DFT results

ωB97X-D3(BJ) predicts that gaseous HfCl4(py)⁺ (doublet, cation of: tetrachloro(pyridine)hafnium) has a shortest Hf-Cl distance (center to ligand) of 2.294 Å, a longest Hf-Cl distance (center to ligand) of 2.468 Å, a Hf-N distance of 2.244 Å, a smallest Cl-Hf-Cl angle of 63 degrees, a largest Cl-Hf-Cl angle of 125 degrees and a smallest Cl-Hf-N angle of 84 degrees.
ωB97X-D3(BJ) gives gaseous HfCl3(OSiMe3)⁻ (doublet, anion of: trichloro(trimethylsiloxo)hafnium) a shortest Hf-Cl distance (center to ligand) of 2.429 Å, a longest Hf-Cl distance (center to ligand) of 2.447 Å, a Hf-O distance of 1.971 Å, a smallest Cl-Hf-Cl angle of 94 degrees, a largest Cl-Hf-Cl angle of 149 degrees and a smallest Cl-Hf-O angle of 93 degrees.
ωB97X-D3(BJ) gives gaseous HfCl4(py)⁻ (doublet, anion of: tetrachloro(pyridine)hafnium) a shortest Hf-Cl distance (center to ligand) of 2.398 Å, a longest Hf-Cl distance (center to ligand) of 2.438 Å, a Hf-N distance of 2.104 Å, a smallest Cl-Hf-Cl angle of 89 degrees, a largest Cl-Hf-Cl angle of 180 degrees and a smallest Cl-Hf-N angle of 90 degrees.
PBE0-D3(BJ) predicts that gaseous HfCl3(OAc) has a shortest Hf-Cl distance (centre to ligand) of 2.314 Å, a longest Hf-Cl distance (centre to ligand) of 2.329 Å, a shortest Hf-O distance (centre to ligand) of 2.133 Å, a longest Hf-O distance (centre to ligand) of 2.195 Å, an intrinsic atomic orbital charge on the central Hf of 1.39 e and a Bader charge on the central Hf of 2.54 e.